DFT results

| Compound | Space group | Case | Functional | Remark | Result |
|---|---|---|---|---|---|
| HfZr5GaSb2 | Amm2 | - | DFT (r2SCAN) | - | density 7.997 g/cm3; nearest-neighbor distance averaged over all atoms 2.862 angstrom; a-axis lattice constant 3.927 angstrom; unit cell dimension b 13.19 angstrom; c 7.602 angstrom; mean interatomic distance between hafnium and its 11 nearest neighbouring atoms 3.111 angstrom |
| CaH2O2 | P-3m1 | neutral Ca monovacancy (VCa), 45-site supercell | DFT-LDA | - | total spin moment ms of the cell 2 μ_B; maximum spin magnetic moment on a single atom 0.172 μ_B |
| Ti4Ga2CN | P-3m1 | vanadium incorporated on the Ti sublattice (next to 3 C), substitution level 1/16 | SevenNet-0 (machine-learned potential) | - | energy of substitution 0.58 eV |
| ordered Ga0.25Al0.75P0.5As0.5 | Cmm2 | - | hybrid DFT (HSE06) | - | calculated max. energy gap near EF 1.928 eV; calculated energy gap between occupied and unoccupied states 1.928 eV |
| Sr2MgZn | R3m | (11-20) surface, 7.1 Å film | DFT (r2SCAN) | - | WF 2.91 eV |
| CaIrSn | - | (100) slab, ~11 Å thick, indexed on the ordered crystal's axes | rMS-RPBEl | - | WF 3.23 eV |
| Ca5Cu2In | Fmmm | neutral In antisite on the Ca site (InCa) (14-fold site), supercell size: 32 atoms, reference: pure elements | hybrid DFT (HSE06) | doubtful: it includes the strain energy of another functional's geometry | E_f -0.39 eV |
| ordered CdS0.125Se0.125Te0.75 | Cm | neutral Te monovacancy (VTe) (site 5 of 6), 32-site supercell | GW (G0W0 from r²SCAN) | - | calculated max. energy gap near EF 1.332 eV; calculated energy gap between occupied and unoccupied states 1.332 eV |
| BaPdCuGa | R3m | - | DFT (r2SCAN) | - | heat of formation -0.49 eV per atom |
| ordered TaMo0.5W0.5Ir3Co3 | Imm2 | - | HSE12 | doubtful: the cells may be in different spin or electronic states, so their differences needn't come from the stated change | N(E) within ~0.4 eV of EF 0.296 states/eV per atom |
| zirconium(IV) sulfide | R-3m | ultrathin sheet, 1-layer-thick film | HISS | - | CBM effective mass 0.49 m_e |
| NaTlO2(101) surface | I4_1/amd | 8.5 Å slab | DFT (r2SCAN) | - | electron affinity (EA) 3.49 eV |
| ordered BiSbS1.5Se1.5 | Pmc2_1 | ultrathin sheet, 2L | r²SCAN+D3(BJ) | doubtful | ionization potential (IP) 5.60 eV |
| Sc2PBi(11-20) surface | R-3m | 3.8 Å slab | PET-OMAD-S (machine-learned potential) | - | surface formation energy 1.00 J m⁻² |
| Zn3HgS3Se | Amm2 | - | Stillinger-Weber (force field) | - | V/N 21.9 Å3/atom |
| Co4Si5 | P2_1/m | Ru incorporated on the Co sublattice (RuCo) (site 1 of 4), substitution level 1/16 | DFT (r2SCAN) | - | N(E) within ~0.4 eV of EF 0.347 states/eV per atom |
| PtAg3Zn4(110) surface | P4/mmm | 4.1 Å slab | hybrid DFT (HSE06) | doubtful | N(E) within ~0.2 eV of EF 0.322 states/eV per atom |
| Pd4As | P-42_1c | - | r²SCAN+SOC | - | N(E) within ~0.2 eV of EF 0.543 states/eV per atom |
| V3Co5 | Cmmm | - | DFT (PBEsol) | - | a-axis lattice constant 6.845 angstrom; unit cell dimension b 7.213 angstrom; c 3.531 angstrom; density 8.524 g/cm3; nearest-neighbor distance averaged over all atoms 2.419 angstrom; mean interatomic distance between vanadium and its 12 nearest neighbouring atoms 2.503 angstrom |
| La2Pd3IrSn4 | C222 | Zn incorporated on the Pd sublattice (ZnPd) (4-fold site), substitution level 1/9 | r²SCAN+rVV10 | - | N(E) within ~0.4 eV of EF 0.525 states/eV per atom |
| ordered Mg0.5Zn0.5Pd | P4/mmm | - | PET-OMAD-S (machine-learned potential) | - | compression modulus 119 GPa |
| copper zinc tin sulfide | P-42c | - | DFT (r2SCAN) | - | a-axis lattice constant 5.416 angstrom; c 10.81 angstrom |
| Rb2SrZn2Se4 | C2/m | - | MACE-MPA-0 (machine-learned potential) | - | heat of formation -1.20 eV per atom |
| Sn2Ge2Si3 | Cm | neutral Si monovacancy (VSi) (site 6 of 6), 42-site supercell | DFT (r2SCAN) | - | calculated energy gap between occupied and unoccupied states 0.000 eV |
| Fe7Ga3(110) surface | C2/m | 10.5 Å slab | PET-OMat-S (machine-learned potential) | - | surface formation energy 2.05 J m⁻² |
| Ag7Cu | Fm-3m | - | DFT (PBEsol) | - | N(E) within ~0.4 eV of EF 0.274 states/eV per atom |
| Cs2RbNbOF5 | I4mm | (100) surface, 9.9 Å film | DFT (PBEsol) | - | surface formation energy 0.24 J m⁻² |
| NiSnF6 | R-3 | - | DFT (r2SCAN) | - | maximum spin magnetic moment on a single atom 1.773 μ_B |
| Sc3PTe | P2_1/m | - | DFT (r2SCAN) | - | N(E) within ~0.4 eV of EF 0.746 states/eV per atom |
| ordered PbSnSe0.5Te1.5 | P1 | Cl incorporated on the Se sublattice (ClSe), substitution level 1/4 | optPBE-vdW | doubtful | energy of substitution -0.39 eV |
| Mg4Pd2Ag3(10-10) surface | P-3m1 | 15.6 Å slab | DFT (r2SCAN) | - | N(E) within ~0.2 eV of EF 0.363 states/eV per atom |
| ScHfP2 | I41/amd | (110) surface, 3.7 Å film | DFT-LDA | - | calculated energy gap 0.00 eV |